DFT results

compound  symmetry  method  remark  result
Na$_6$B$_2$AsP$_3$  R3, No. 146  GGA-PBEsol  -  lowest q = 0 optical phonon frequency ν$_{opt}$ (minus sign if imaginary) 77.85 1/cm; one-third of the trace of the high-frequency dielectric tensor 5.648; zero-frequency electronic refractive index (directional average) 2.377; signed birefringence (n$_ε$ − n$_ω$) 0.737
intermetallic Mn$_5$Os  Cmmm, No. 65  r²SCAN  doubtful: it relaxed to a cell whose proportions differ from the given one's by over 8%  net magnetization 1.49 μB/atom